[HISS+SOC] WPt in #51, fixed TaPt cell: density of states within about 0.2 eV of the Fermi level = 0.375 states/eV per atom, mean Fermi velocity = 5.825 10⁵ m/s
[r²SCAN] V3Ru in #63: density of states within about 0.2 eV of the Fermi level = 0.519 states/eV per atom
[SOGGA] MgScZnNi in #216: density of states within about 0.2 eV of the Fermi level = 0.633 states/eV per atom, mean Fermi velocity = 5.077 10⁵ m/s
[vdW-DF3-opt2] Hf3CN2 in #71: density of states within about 0.2 eV of the Fermi level = 0.260 states/eV per atom
[LDA] Cd2Fe3Si in #166, under biaxial strain of +2.4% in the (0001) plane: density of states within about 0.2 eV of the Fermi level = 0.824 states/eV per atom, spin polarisation near the Fermi level = -53.94 %, largest spin moment on one atom = 1.804 μB, mean in-plane stress, positive in tension = 6.207 GPa
[GGA-PBEsol] Pd4CuSi3 in P4/mmm: density of states within about 0.2 eV of the Fermi level = 0.366 states/eV per atom
[r²SCAN] ZrMoTi2Si4 in #6: density of states within about 0.2 eV of the Fermi level = 0.539 states/eV per atom
[r²SCAN] PtPdGeSi in #31: density of states within about 0.2 eV of the Fermi level = 0.245 states/eV per atom
[r²SCAN] PbSiGe2 in #12, +3% [010] uniaxial strain: density of states within about 0.2 eV of the Fermi level = 0.051 states/eV per atom, energy relative to the unstrained cell = 6.291 meV/atom, uniaxial stress, positive in tension = 2.558 GPa
[HSE06+D3(BJ)] AsP in #164, under 2 GPa: density of states within about 0.2 eV of the Fermi level = 0.153 states/eV per atom, mean Fermi velocity = 8.686 10⁵ m/s
[r²SCAN] BaSrPtGe in #160: density of states within about 0.2 eV of the Fermi level = 0.625 states/eV per atom, mean Fermi velocity = 3.173 10⁵ m/s, Drude plasma energy (mean over directions) = 2.464 eV, Drude plasma energy (in the basal plane) = 2.989 eV, resistivity times mean free path, ρλ (mean over directions) = 42.16 10⁻¹⁶ Ω m², resistivity times mean free path, ρλ (in the basal plane) = 29.59 10⁻¹⁶ Ω m²
[HSE] Ti3Al in I4/mmm, on the lattice of Ti3In: density of states within about 0.2 eV of the Fermi level = 0.634 states/eV per atom, mean Fermi velocity = 3.384 10⁵ m/s
[HSE] TiTa2Ru in I4/mmm: density of states within about 0.2 eV of the Fermi level = 0.489 states/eV per atom
[GGA-PBEsol] TaMoRuPt in #47: density of states within about 0.2 eV of the Fermi level = 0.730 states/eV per atom, mean Fermi velocity = 5.698 10⁵ m/s, shear modulus (Hill average) = 138.9 GPa, Young's modulus (Hill average) = 359.6 GPa, Poisson's ratio (Hill average) = 0.294, longitudinal speed of sound in a polycrystal = 5.501 km/s
[TPSS] Nb2MoAu in #123: density of states within about 0.2 eV of the Fermi level = 0.894 states/eV per atom, mean Fermi velocity = 3.598 10⁵ m/s
[r2SCAN+SOC] CuAuAgIn in P42/mmc, on the lattice of PdAuAgIn: density of states within about 0.2 eV of the Fermi level = 0.305 states/eV per atom
[LDA] Zr2Al in #140: density of states within about 0.2 eV of the Fermi level = 1.052 states/eV per atom
[r2SCAN+SOC] Cu2PbTe3 in #44: density of states within about 0.2 eV of the Fermi level = 0.478 states/eV per atom
[v2-sregTM] Ti3Co2In3 in #189, fixed Zr3Co2In3 cell: density of states within about 0.2 eV of the Fermi level = 0.684 states/eV per atom
[r2SCAN+SOC] TaAl4 in I4/m: density of states within about 0.2 eV of the Fermi level = 0.510 states/eV per atom
[LAK] MoAlN2 in #156: density of states within about 0.2 eV of the Fermi level = 0.747 states/eV per atom, mean Fermi velocity = 2.292 10⁵ m/s
[GGA-PBEsol] NiAg8 in I4/mmm: density of states within about 0.2 eV of the Fermi level = 0.335 states/eV per atom
[LDA] Sn2In2STe4 in #164: density of states within about 0.2 eV of the Fermi level = 0.201 states/eV per atom, shear modulus (Hill average) = 12.20 GPa, Young's modulus (Hill average) = 33.14 GPa, elastic constant C11 = 73.16 GPa, elastic constant C12 = 33.62 GPa, elastic constant C13 = 27.51 GPa
[GGA-PBEsol] YAlSi in I41md: density of states within about 0.2 eV of the Fermi level = 0.126 states/eV per atom
[N12] As5P3 in #156, +3% strain along the [11-20] axis, no transverse cell relaxation: density of states within about 0.2 eV of the Fermi level = 0.125 states/eV per atom
[MVS] CoPd3 in Pm-3m: density of states within about 0.2 eV of the Fermi level = 1.536 states/eV per atom, spin polarisation near the Fermi level = -82.17 %, largest spin moment on one atom = 2.319 μB [expt.: CoPd3 (phase not stated): ordered moment 2 μB (for Co, neutron diffraction)]
[r²SCAN] MoAu8 in #139: density of states within about 0.2 eV of the Fermi level = 0.442 states/eV per atom, spin polarisation near the Fermi level = 2.67 %, largest spin moment on one atom = 2.837 μB
[GGA-PBEsol] YHfCu4 in #123: density of states within about 0.2 eV of the Fermi level = 0.444 states/eV per atom, shear modulus (Hill average) = 40.53 GPa, Young's modulus (Hill average) = 109.0 GPa, elastic constant C11 = 134.9 GPa, elastic constant C12 = 106.6 GPa, elastic constant C13 = 99.31 GPa
[GGA-PBEsol] La4N3 in I4/mmm: density of states within about 0.2 eV of the Fermi level = 0.460 states/eV per atom, shear modulus (Hill average) = 57.53 GPa, Young's modulus (Hill average) = 144.2 GPa, elastic constant C11 = 187.9 GPa, elastic constant C12 = 53.56 GPa, elastic constant C13 = 51.45 GPa
[r2SCAN+SOC] Zr2CoSi2 in #12, -3% strain along the [100] axis, no transverse cell relaxation: density of states within about 0.2 eV of the Fermi level = 0.632 states/eV per atom
[GGA-PBEsol] HfNbC2 in #166, under biaxial strain of +2% in the (11-20) plane (remark: doubtful: the average over energy may be far from the value at the Fermi level itself, and can even change the other way): density of states within about 0.2 eV of the Fermi level = 0.327 states/eV per atom
[HSE] Ba2ZnCuP2 in #187: density of states within about 0.2 eV of the Fermi level = 0.301 states/eV per atom, spin polarisation near the Fermi level = 11.07 %, shear modulus (Hill average) = 39.33 GPa, Young's modulus (Hill average) = 95.60 GPa, elastic constant C11 = 116.7 GPa, elastic constant C12 = 31.90 GPa